{"formula": "an extra Ru atom in phosphosilicate glass with one P to eight Si", "case": "charge +2, Fermi level at mid-gap, mean over cells' lowest sites", "xc": "HSE06 on r2SCAN geometries", "remark": "not checked against measurements; the glass is a bond-switching model", "solution energy with a gas-phase Ru atom as reference [eV]": -0.85}
{"formula": "GaMe3 adsorbed on bare Si(100), with buckled dimers (p(2×2))", "case": "not dissociated, surface concentration 0.85E14 cm-2", "xc": "RPA+rSE@PBEsol//r2SCAN+rVV10", "remark": "not checked against measurements; at best metastable, as a reacted form is lower in r2SCAN+rVV10", "adsorption energy E_ads (negative = exothermic) [eV]": -0.55}